{"formula": "yttrium tin nitride Y3SnN2", "sg": "P63/mmc", "xc": "DFT-r2SCAN", "share of the equilibrium shape on {0001} [%]": 2}
{"formula": "Ti3GeN2", "sg": "P63/mmc", "xc": "DFT-r2SCAN", "share of the equilibrium shape on {0001} [%]": 2.6}
{"formula": "intermetallic Mg7Ga", "sg": "P-6m2", "xc": "DFT-r2SCAN", "share of the equilibrium shape on {0001} [%]": 25.2}
{"formula": "Ti3Se4", "sg": "P63/m", "xc": "r²SCAN+rVV10", "share of the equilibrium shape on {0001} [%]": 0.0}
{"formula": "lithium cerium copper arsenide LiCeCu2As2", "sg": "P-3m1", "xc": "DFT-r2SCAN", "share of the equilibrium shape on {0001} [%]": 16.6}
{"formula": "hafnium niobium gallium carbide HfNbGaC", "sg": "P-3m1", "xc": "DFT-r2SCAN", "share of the equilibrium shape on {0001} [%]": 12.2}
{"formula": "yttrium indium selenide Y2InSe", "sg": "P63/mmc", "xc": "r²SCAN+rVV10", "remark": "with most of the surface rearranged", "share of the equilibrium shape on {0001} [%]": 0.6}
{"formula": "intermetallic CaPt3Cu2", "sg": "P6/mmm", "xc": "DFT-r2SCAN", "share of the equilibrium shape on {0001} [%]": 2.5}
{"formula": "NiAs-type vanadium monophosphide", "xc": "DFT-r2SCAN", "share of the equilibrium shape on {0001} [%]": 0.0}
{"formula": "ordered YTe0.25S0.75", "sg": "P63/mmc", "xc": "DFT-r2SCAN", "share of the equilibrium shape on {0001} [%]": 6.4}